First-principles data

formula	space group	system	functional	remark	result
GaAlAs₂	P2/m, no. 10	point defect V(Al)×, 32-atom supercell, referenced to the pure elements	DFT-PBE	doubtful: it includes the strain energy of another functional's geometry	defect formation enthalpy ΔHf 2.1 eV
TaNbP₂	Pc, no. 7	(010) face, film 14.1 angstroms in thickness	WC	doubtful: it includes the strain energy of another functional's geometry	surface energy σ 2.7 J m⁻²
MgTiB₄	P6/mmm, no. 191	point defect C(B), x_C = 25%	DFT (LDA)	-	lattice parameter a 2.905 Å; cell length c 6.871 Å; average nearest-neighbor distance at the 3-coordinate dopant site 1.677 Å; change in cell volume per atom -4.434 %
beta-AlGaO3	C2/m	-	DFT-PBE	-	lattice parameter a 12.28 Å; lattice constant b 3.026 Å; cell length c 5.765 Å; volumetric mass density 4.611 g/cm3; mean nearest-neighbor separation 1.820 Å; conventional unit cell angle β 103.3 deg
Bi2Sb2S3Te2Se	Cm	sheet, 1 layer	PBE+D3(BJ)	-	mean nearest-neighbor separation 2.689 Å; height difference Δz between the highest and lowest atoms 7.035 Å; lattice parameter a 4.006 Å; lattice constant b 14.45 Å
FeNi3B2	Fmm2	(110) surface, 7.2 Å film	PET-OMat-S (machine-learned potential)	not the ground state	surface energy σ 2.3 J m⁻²
TiSiO₄	P321, no. 150	-	DFT-PBE	-	volumetric mass density 2.028 g/cm3; mean nearest-neighbor separation 1.705 Å; lattice parameter a 5.327 Å; cell length c 9.327 Å; mean interatomic distance between titanium and its 4 nearest neighbouring atoms 1.815 Å
Janus PtSSe	P3m1	sheet, 2 layers	rev-vdW-DF2	-	cleaving energy 0.5 J m⁻²
FeCoO₄	P2/m, no. 10	2D sheet, 2 monolayers	r2SCAN+rVV10	-	WF 7.7 eV
WCTe	Cmc21	-	PBE+D3(BJ)	-	N(E) within ~0.2 eV of EF 0.490 states/eV per atom
PtNi6	C2/m	(100) surface, 5.0 Å film	DFT-PBE	doubtful: it includes the strain energy of another functional's geometry	surface energy σ 2.8 J m⁻²
Si₂CGe	P3m1, no. 156	-	DFT-PBE	-	N(E) within ~0.4 eV of EF 0.215 states/eV per atom
CsRb₃H₄	Pm3̄m, no. 221	-	HSE06@PBE	-	calculated width of the largest electronic gap close to EF 3.373 eV; calculated energy gap between occupied and unoccupied states 3.373 eV
RuCoSi₂	P2₁, no. 4	(100) face, film 4.6 angstroms in thickness	DFT (LDA)	-	net magnetization 0.0 μB per atom
In2Ga3Sb5	P1	neutral Sb vacancy (site 2 of 5), 30-atom cell, from the pure elements	DFT-r2SCAN	doubtful	defect formation enthalpy ΔHf 2.1 eV
alpha-GeTe	-	(112̄0) face, film 6.3 angstroms in thickness	HSE06@PBE	-	IP 5.2 eV
Ca₃CdO₄	P4/mmm, no. 123	-	SevenNet-l3i5 (machine-learned potential)	-	formation energy -2.5 eV atom⁻¹
Cd₂HgS₃	I4̄m2, no. 119	-	DFT-r2SCAN	-	lattice parameter a 4.177 Å; cell length c 17.66 Å
Hf₂WTiC₄	C2/m, no. 12	-	DFT-PBEsol	-	N(E) within ~0.2 eV of EF 0.305 states/eV per atom
Si₂GeN₄	P2₁/m, no. 11	(010) face, film 7.4 angstroms in thickness	DFT-PBEsol	doubtful: it includes the strain energy of another functional's geometry	surface energy σ 2.6 J m⁻²
Pt₂Se₃Te	P3m1, no. 156	-	DFT (LDA)	-	V/N 21 Å3/atom
Ge5SiN8	I-4	neutral N interstitial, 28-atom cell	HSE06@PBE	-	calculated energy gap between occupied and unoccupied states 1.470 eV; net spin magnetic moment per cell 1 μ_B; largest local spin magnetic moment μ_spin 0.182 μ_B
BaPbTiSnO₆	Pm, no. 6	-	MACE-MPA-0 (machine-learned potential)	-	formation energy -2.4 eV atom⁻¹
SiGe	P21	neutral H interstitial, 32-atom cell, Ge-rich	SevenNet-l3i5 (machine-learned potential)	-	defect formation enthalpy ΔHf 0.8 eV